First-principles data

PBE0-D3(BJ)/SMD//B3LYP-D4 run on the aqueous reaction SiF3(Ge(SiH3)3) + H2O → SiF3(OH) + GeH(SiH3)3, undissociated molecules at 1 mol/L in pure water, no explicit solvent (remark: checked against only a few measurements) finished: change in Gibbs energy on reaction at 25 °C = -80.1 kJ mol⁻¹
ωB97M-V/C-PCM//B3LYP-D4 run on the aqueous reaction CH3C(O)OOH + SiF(OH)2(CH3) → CH3COOH + SiF(OH)2(OCH3), undissociated molecules at 1 mol/L in pure water, no explicit solvent (remark: checked against only a few measurements) finished: change in Gibbs energy on reaction at 25 °C = -324.2 kJ mol⁻¹
LC-ωPBE-D3(BJ)/SMD//B3LYP-D4 run on the aqueous reaction CH3C(O)OOH + SiH2(CH3)2 → CH3COOH + SiH(OH)(CH3)2, undissociated molecules at 1 mol/L in pure water, no explicit solvent (remark: checked against only a few measurements) finished: change in Gibbs energy on reaction at 25 °C = -435.3 kJ mol⁻¹
DLPNO-CCSD(T)/CBS//B3LYP-D4 plus ωB97M-V/SMD solvation run on reaction H₃PO₄ + Ge(OH)₂(GeH₃)(OGeH₃) → P(O)(OH)₂(OGe(OH)₂(GeH₃)) + GeH₃(OH) in aqueous solution, undissociated molecules at 1 mol/L in pure water, no explicit solvent (remark: checked against only a few measurements) finished: change in Gibbs energy on reaction at 25 °C = -9.8 kJ mol⁻¹
r2SCAN-D4/SMD//B3LYP-D4 run on reaction of H₂O with GeH₂F(SiH₃) in water to give GeH₂F(OH) and SiH₄, undissociated molecules at 1 mol/L in pure water, no explicit solvent (remark: checked against only a few measurements) finished: change in Gibbs energy on reaction at 25 °C = -33.3 kJ mol⁻¹
ωB97M-V/SMD//B3LYP-D4 run on reaction of SiF₃(NHBH₂) with HF in water to give BH₂(NH₂) and SiF₄, undissociated molecules at 1 mol/L in pure water, no explicit solvent (remark: checked against only a few measurements; the continuum hydrates HF too weakly) finished: change in Gibbs energy on reaction at 25 °C = -66.9 kJ mol⁻¹, electronic energy change of the reaction = -65.3 kJ mol⁻¹
DLPNO-CCSD(T)/CBS//B3LYP-D4 plus ωB97M-V/SMD solvation run on the aqueous reaction Si(NH2)3(NHSiH3) + H2O2 → NH3 + Si(NH2)2(OOH)(NHSiH3), undissociated molecules at 1 mol/L in pure water, no explicit solvent (remark: checked against only a few measurements) finished: change in Gibbs energy on reaction at 25 °C = -35.7 kJ mol⁻¹
PBE0-D3(BJ)/SMD//B3LYP-D4 run on the aqueous reaction H2O + H16GeSi9 (SMILES [SiH2]1[SiH]2[SiH2][SiH]3[SiH2][SiH]1[SiH2][SiH]([SiH2]2)[GeH2]3) → H18GeOSi9 (SMILES [OH][GeH2][SiH]1[SiH2][SiH]2[SiH2][SiH2][SiH2][SiH]([SiH2]2)[SiH2]1), undissociated molecules at 1 mol/L in pure water, no explicit solvent (remark: checked against only a few measurements) finished: change in Gibbs energy on reaction at 25 °C = 55.9 kJ mol⁻¹
PBE0-D3(BJ)/SMD//B3LYP-D4 run on the aqueous reaction H3PO4 + Sn(OH)(CH3)2(OSn(OH)2(CH3)) → Sn(OH)(CH3)2(OP(O)(OH)2) + Sn(OH)3(CH3), undissociated molecules at 1 mol/L in pure water, no explicit solvent (remark: checked against only a few measurements) finished: change in Gibbs energy on reaction at 25 °C = -47.7 kJ mol⁻¹
ωB97M-V/C-PCM//B3LYP-D4 run on reaction of HOCl with SiH(OH)(SiH₃)₂ in water to give HCl and Si(OH)₂(SiH₃)₂, undissociated molecules at 1 mol/L in pure water, no explicit solvent (remark: checked against only a few measurements) finished: change in Gibbs energy on reaction at 25 °C = -346.7 kJ mol⁻¹
PBE0-D3(BJ)/SMD//B3LYP-D4 run on reaction of S(O)₂(OH)(OOH) with GeH(GeH₃)₃ in water to give H₂SO₄ and Ge(OH)(GeH₃)₃, undissociated molecules at 1 mol/L in pure water, no explicit solvent (remark: checked against only a few measurements) finished: change in Gibbs energy on reaction at 25 °C = -365.7 kJ mol⁻¹
PBE0-D3(BJ)/SMD//B3LYP-D4 run on reaction of NH₂OH with SiH₃(GeH₃) in water to give GeH₂(ONH₂)(SiH₃) and H₂, undissociated molecules at 1 mol/L in pure water, no explicit solvent (remark: checked against only a few measurements) finished: change in Gibbs energy on reaction at 25 °C = 20.3 kJ mol⁻¹
ωB97M-V/SMD//B3LYP-D4 run on reaction of SiF₃(SiH₂PH₂) with H₂O₂ in water to give SiF₃(OSiH₂PH₂) and H₂O, undissociated molecules at 1 mol/L in pure water, no explicit solvent (remark: checked against only a few measurements) finished: change in Gibbs energy on reaction at 25 °C = -536.4 kJ mol⁻¹, electronic energy change of the reaction = -554.1 kJ mol⁻¹
DLPNO-CCSD(T)/CBS//B3LYP-D4 plus ωB97M-V/SMD solvation run on the aqueous reaction Si(OH)(CH3)(OSiH3)2 + H2O2 → Si(OH)(OCH3)(OSiH3)2 + H2O, undissociated molecules at 1 mol/L in pure water, no explicit solvent (remark: checked against only a few measurements) finished: change in Gibbs energy on reaction at 25 °C = -332.2 kJ mol⁻¹
DLPNO-CCSD(T)/CBS//B3LYP-D4 plus ωB97M-V/SMD solvation run on reaction producing ScF₂(OOH)(H₂O) plus Sc(OH)₃(H₂O) from Sc(OH)₂(OScF₂(H₂O))(H₂O) and H₂O₂ in aqueous medium, undissociated molecules at 1 mol/L in pure water, no explicit solvent (remark: checked against only a few measurements) finished: change in Gibbs energy on reaction at 25 °C = 21.1 kJ mol⁻¹